Simulation summary

formula  symmetry  method  result
AgPuCl6  No. 148  r2SCAN+rVV10 shifted to the HSE06 gap  computed onset above band gap 0.14 eV; onset of direct absorption at 10 per μm 1.23 eV; direct absorption at 589 nm 7.9 per μm; efficiency of an ideal solar cell 0.5 μm thick by direct absorption 27.8 %
ordered Ba0.5Ca0.5Si  No. 26  DFT (r2SCAN)  bulk modulus 40 GPa
PaOTeI  No. 160  hybrid DFT (HSE06)  computed band gap 0.77 eV
Y3Pt4Si6  No. 11  DFT (r2SCAN)  plasma frequency 3.93 eV; rms Fermi velocity 5.60 ×10⁵ m/s; resistivity times mean free path 18.7 ×10⁻¹⁶ Ω m²; lowest plasma frequency 2.78 eV; highest plasma frequency 5.19 eV; resistivity times mean free path along best axis 11.3 ×10⁻¹⁶ Ω m²
HfRhSn  No. 189  DFT (r2SCAN)  mean Bader charge (Hf) 1.66 e; mean Bader charge (Rh) -1.56 e; mean Bader charge (Sn) -0.11 e
V5B2P  I4/mcm  DFT (r2SCAN)  shear modulus 205 GPa; Young's modulus 485 GPa; Poisson ratio 0.18; density 5.94 g/cm³; hydrostatic bulk modulus 254 GPa; universal anisotropy index 0.03
Ca6MnP5  No. 193  r2SCAN+rVV10  nearest neighbours (Mn–P) 2.23 Å; nearest neighbours (Ca–P) 2.84 Å
SrAgCoF6  No. 102  r2SCAN+U  hole mass (in the ab plane) 4.1 m_e